Compound & Symmetry & System & Method & Result \\
\hline
Al$_6$Ge$_5$ & R-3c & - & r²SCAN & B$_0$ 75 GPa \\
Sc$_3$Ni$_2$Ag & P4/mmm & ε$_{biax}$ = +2.4% in the (100) plane & r²SCAN & cell volume per atom 17.4 Å³/atom \\